According to r2SCAN, Pb<sub>2</sub>InTaO<sub>6</sub> (lead indium tantalate) (C2/m) has an electron occupation of the 5p subshell per indium atom of 0.7, an occupied In 5p band center relative to the valence band maximum of -4.44 eV, an electron occupation of the 5d subshell per tantalum atom of 2.3, an occupied Ta 5d band center relative to the valence band maximum of -3.94 eV, an electron occupation of the 2p subshell per oxygen atom of 4.9 and an occupied O 2p band center relative to the valence band maximum of -2.41 eV.
At the r²SCAN+rVV10 level, RbKTlCl<sub>3</sub> (P2<sub>1</sub>/m) shows an electron occupation of the 4p subshell per rubidium atom of 6.0, an occupied Rb 4p band center relative to the valence band maximum of -9.09 eV, an electron occupation of the 3p subshell per potassium atom of 6.0, an occupied K 3p band center relative to the valence band maximum of -11.87 eV, an electron occupation of the 6s subshell per thallium atom of 1.9 and an occupied Tl 6s band center relative to the valence band maximum of -3.24 eV.
At the r2SCAN level, HgCdGeO<sub>4</sub> (Cmcm) shows an electron occupation of the 4p subshell per germanium atom of 1.0, an occupied Ge 4p band center relative to the valence band maximum of -3.96 eV, an electron occupation of the 2p subshell per oxygen atom of 5.1 and an occupied O 2p band center relative to the valence band maximum of -2.38 eV.
According to r2SCAN, YCu<sub>6</sub>Ga<sub>6</sub> (Immm) has an electron occupation of the 4p subshell per gallium atom of 2.4 and a barycentre of the filled part of the Ga 4p band referenced to the Fermi energy of -3.89 eV.
At the r2SCAN level, Sr<sub>3</sub>Co<sub>2</sub>Ga<sub>3</sub> (C2/m) shows an electron occupation of the 3d subshell per cobalt atom of 7.9, a barycentre of the filled part of the Co 3d band referenced to the Fermi energy of -2.08 eV, an electron occupation of the 4s subshell per gallium atom of 1.6, a barycentre of the filled part of the Ga 4s band referenced to the Fermi energy of -5.99 eV, an electron occupation of the 4p subshell per gallium atom of 2.7 and a barycentre of the filled part of the Ga 4p band referenced to the Fermi energy of -1.64 eV.
According to r2SCAN, SrMgF<sub>4</sub> (strontium magnesium fluoride) (P2<sub>1</sub>/c) has an electron occupation of the 2p subshell per fluorine atom of 5.8 and an occupied F 2p band center relative to the valence band maximum of -1.10 eV.
At the r²SCAN+rVV10 level, Tl<sub>2</sub>Sc<sub>2</sub>TeS<sub>6</sub> (C2/m) shows an electron occupation of the 5p subshell per tellurium atom of 2.9, an electron occupation of the 3p subshell per sulfur atom of 4.7 and an occupied S 3p band center relative to the valence band maximum of -2.48 eV.
According to r2SCAN, BeGa<sub>2</sub>S<sub>4</sub> (I-4) has an electron occupation of the 4s subshell per gallium atom of 0.9, an occupied Ga 4s band center relative to the valence band maximum of -7.23 eV, an electron occupation of the 4p subshell per gallium atom of 1.6, an electron occupation of the 3p subshell per sulfur atom of 4.5 and an occupied S 3p band center relative to the valence band maximum of -2.46 eV.
According to r²SCAN+rVV10, orthorhombic La₂AuTe (Cmcm, No. 63) has an electron occupation of the 5s subshell per tellurium atom of 1.6, a barycentre of the filled part of the Te 5s band referenced to the Fermi energy of -12.05 eV, an electron occupation of the 5p subshell per tellurium atom of 4.3 and a barycentre of the filled part of the Te 5p band referenced to the Fermi energy of -3.79 eV.
According to r²SCAN+U, FeCr2IrO8 (Cmmm) has an electron occupation of the 2p subshell per oxygen atom of 4.9 and a barycentre of the filled part of the O 2p band referenced to the Fermi energy of -3.88 eV.
According to r2SCAN, Mo6Ni3IrN2 (P21) has an electron occupation of the 2p subshell per nitrogen atom of 4.0 and a barycentre of the filled part of the N 2p band referenced to the Fermi energy of -6.44 eV.
According to r²SCAN+rVV10, C<sub>13</sub>H<sub>11</sub>Cl<sub>2</sub>NO<sub>2</sub>S (P-1) has an electron occupation of the 2p subshell per nitrogen atom of 3.9, an occupied N 2p band center relative to the valence band maximum of -5.32 eV, an electron occupation of the 3p subshell per sulfur atom of 1.6, an occupied S 3p band center relative to the valence band maximum of -7.51 eV, an electron occupation of the 3p subshell per chlorine atom of 5.1 and an occupied Cl 3p band center relative to the valence band maximum of -3.05 eV.